The (1 1 0) surface of AgPd2Ca3 (space group P4/mmm, no. 123) (t_film = 10.0 Å) was studied in DFT-PBEsol (remark: doubtful), where its work function equals 2.94 eV.
Within DFT-r2SCAN, a substitutional Pb impurity at the Mo site in FeCr3Mo2 (space group R-3m, no. 166) (substituted fraction x = 1/8) (remark: doubtful: the cells may be in different spin or electronic states, so their differences needn't come from the stated change) is found to have a substitution energy of 0.26 eV.
Within DFT (LDA), a (10-11) film of MgSnP (about 8 Å thick (on the ordered crystal's own axes), with Pb for the outermost Sn) is found to have a work function of 4.19 eV.
As substituting for Se (site 4 of 4) in Pt5PdSe12 (space group C2/m) (1 in 24) was studied in rVV10, where its substitution energy equals 0.29 eV.
A substitutional Fe impurity at the Mn site in Ga2MnO4 (space group I-4, no. 82) (substituted fraction x = 1/5) was studied in DFT-r2SCAN, where its lattice constant a equals 4.725 Å, its lattice constant c equals 8.422 Å, its mean distance from the doped site to its 4 nearest neighbours equals 2.008 Å and its change in volume per atom equals -0.401 %.
PdHf2Ge2 (space group P4/mbm, no. 127) was studied in DFT-PBEsol (remark: without LO-TO splitting), where its highest zone-center phonon equals 277 cm⁻¹.
An ultrathin sheet of ZrHf2S3Se3 (space group P31m, no. 157) (3 layers thick) was studied in HSEsol+SOC, where its calculated smallest direct gap equals 1.978 eV and its hole mass (harmonic mean over directions) equals 0.203 m_e.
Rh2Mo (space group Pnma, no. 62) was studied in DFT-r2SCAN, where its density of states within about 0.4 eV of the Fermi level equals 0.649 states/eV per atom.